First-principles data

We ran r2SCAN on HSE06 geometries on Y on Al's site next to Zn on Al's site in wurtzite AlN (space group P63mc) (charge 0, spin 1/2, about Cs symmetry, nucleus: Al with 4 N at 1.85 to 1.89 Å, 1.87 Å from the atom with the most spin, mean of 2 alike) (remark: the isotropic part lacks core polarization) and found that its a_iso(²⁷Al) is -20.9 MHz and its ²⁷Al anisotropic hyperfine constant b (A∥ = a + 2b) is 0.40 MHz.